Calculated properties

formula  space group  case  theory  remark  surface formation energy [J/m²]
CaAuAgIn (110) surface  #216  4.9 Å slab  PET-OMAD-S (machine-learned potential)  -  0.61
Ca2MgS3  P-3m1  (11-20) surface, 9.7 Å film  DFT-PBEsol  -  0.97
In$_{4}$GaAs$_{5}$ (100) surface  #82  9.5 Å slab  MS0  doubtful: it includes the strain energy of another functional's geometry  0.81
Hf5Rh4Cu  P4/mmm  (110) surface, 9.2 Å film  PET-MAD-S 1.6 (machine-learned potential)  -  1.73
YTaN$_{2}$O (100) surface  #62  8.5 Å slab  r2SCAN+D3(BJ)-ATM  -  1.97
Pt2AuSn4  R-3m  (10-11) surface, 11.3 Å film  DFT-HSE06  doubtful: it includes the strain energy of another functional's geometry  0.69
W$_{2}$Mo (001) surface  #63  8.9 Å slab  DFT-PBEsol  -  3.44
Pd2P  Cmc21  (110) surface, 7.9 Å film  DFT-PBEsol  doubtful: the cells may differ in a second way, such as a distortion that only some of them made, so their differences needn't come from the stated change  1.31
LaO  I-43m  (110) surface, 10.5 Å film  DFT-PBEsol  -  0.74
PtNi$_{3}$ (11$\bar{2}$0) surface  #166  3.9 Å slab  MEAM (force field)  -  1.88
LaScIn  P4/nmm  (100) surface, 9.4 Å film  r2SCAN+SOC  doubtful: the cells may differ in a second way, such as a distortion that only some of them made, so their differences needn't come from the stated change  1.05
Sc2CrC2  C2/m  (001) surface, 22.0 Å film  DFT (LDA)  doubtful: it includes the strain energy of another functional's geometry  2.44
LaCu$_{2}$F$_{6}$ (110) surface  #12  7.4 Å slab  WC  doubtful: it includes the strain energy of another functional's geometry  0.33
Rh$_{5}$Ge$_{3}$ (100) surface  #55  8.1 Å slab  DFT-r2SCAN  -  1.64
PtCu2  I41/amd  (001) surface, 22.3 Å film  MEAM (force field)  -  2.01
PtAg$_{8}$ (001) surface  #139  8.0 Å slab  HISS  doubtful: it includes the strain energy of another functional's geometry  0.99
AuAl (010) surface  #62  7.0 Å slab  DFT-r2SCAN  -  1.18
Si$_{2}$CGe (110) surface  #42  4.9 Å slab  PET-OMat-S (machine-learned potential)  -  1.11
Sc$_{8}$C$_{2}$N$_{3}$ (110) surface  #12  16.6 Å slab  DFT-HSE06  doubtful: it includes the strain energy of another functional's geometry  1.74
MgPbSe$_{2}$ (11$\bar{2}$0) surface  #160  8.0 Å slab  DFT-r2SCAN  -  0.33
ZrNi2Al5  I4/mmm  (100) surface, 10.0 Å film  DFT-r2SCAN  -  1.91
Tl$_{2}$ZnF$_{4}$ (001) surface  #139  13.8 Å slab  DFT-r2SCAN  -  0.11
SnSTe (110) surface  #74  8.3 Å slab  PET-OMat-S (machine-learned potential)  -  0.17
Nb3Ge2  P4/mbm  (100) surface, 3.4 Å film  r2SCAN+D3(BJ)  -  2.70